Calculated properties

## AlB2-type LuB2 (P6/mmm), under biaxial strain of -1% in the (0001) plane
r2SCAN results
perpendicular strain ε⊥ along the (0001) normal: 0.397 %

## hexagonal Zn2Sn3O8 (P6_3mc), under biaxial strain of -3% in the (0001) plane
PBEsol results
perpendicular strain ε⊥ along the (0001) normal: 3.533 %

## rhombohedral Al2PAs (R3m), under biaxial strain of -1.5% in the (0001) plane
PBE results
perpendicular strain ε⊥ along the (0001) normal: 0.771 %

## rhombohedral Li8GeO6 (R-3), under biaxial strain of -0.8% in the (0001) plane
PBEsol results
perpendicular strain ε⊥ along the (0001) normal: 0.504 %

## WMoSe3Te (P3m1), +0.8% biaxial strain in the (0001) plane
rev-vdW-DF2 results
perpendicular strain ε⊥ along the (0001) normal: -0.370 %

## hexagonal TaNbCN (P-6m2), under biaxial strain of +1% in the (0001) plane
PBEsol results
perpendicular strain ε⊥ along the (0001) normal: -0.307 %

## hexagonal Na2LiSbO4 (P-6m2), under biaxial strain of +0.5% in the (0001) plane
PBEsol results
perpendicular strain ε⊥ along the (0001) normal: -0.438 %

## trigonal MgZnO2 (P3m1), under biaxial strain of +0.5% in the (0001) plane
PBE results
perpendicular strain ε⊥ along the (0001) normal: -0.535 %